{"compound": "gaseous Mo(NtBu)2Me2", "system": "name: bis(tert-butylimido)dimethylmolybdenum", "method": "ωB97M-V//ωB97X-D3(BJ)", "remark": "not checked against measurements", "vertical ionization energy [eV]": 8.37, "adiabatic ionization energy [eV]": 7.72, "vertical electron affinity [eV]": 0.31, "adiabatic electron affinity [eV]": 0.96, "anion vertical detachment energy [eV]": 1.51}
{"compound": "gaseous MnMe(CO)3", "system": "name: tricarbonyl(methyl)manganese", "method": "PBE0-D3(BJ)//ωB97X-D3(BJ)", "remark": "not checked against measurements; a ground state's spin is unsure", "vertical ionization energy [eV]": 8.39, "adiabatic ionization energy [eV]": 6.78}